DFT results

[r2SCAN] Ge4Si3C3 (space group R3m) (remark: doubtful: it includes the strain energy of another functional's geometry): ΔHf = 0.9 eV/atom
[LDA] In4GaYN6 (space group No. 8): electron effective mass m* = 0.11 m_0
[PBE+U] K2La2V3O10 (space group I4/mmm): lattice parameter a = 3.959 Å, c = 28.91 Å
[PBE+U] Sr2LaCr2O7 (space group No. 107): ΔHf = -2.9 eV/atom
[MACE-MPA-0 (machine-learned potential)] La2YLuO6 (space group No. 156), -0.75% (0001) biaxial strain: volume = 15 Å3/atom
[HSE06] Zn3SSeTe (space group No. 156): theoretical band gap = 1.4 eV
[PBEsol+D3] In3GaAs2Bi2 (space group P-4m2) (remark: without LO-TO splitting): top zone-centre optical mode = 208 cm^-1
[MEAM (force field)] B2 TiCo (space group Pm-3m), -0.75% uniaxial strain along [111]: energy difference ΔE with respect to the unstrained lattice = 0.682 meV atom⁻¹, axial stress under uniaxial loading (tensile positive) = -2.340 GPa